MgAl2GeN4 (I-42m) by DFT-r2SCAN → ωLO,max 856 cm-1
NaSbP2S6 (P21) by DFT-r2SCAN → ωLO,max 686 cm-1
NiIrF6 (R-3) by r2SCAN+U and HSE06 → ωLO,max 656 cm-1
Nd3Si2S8Br (C2/c) by DFT-r2SCAN → ωLO,max 579 cm-1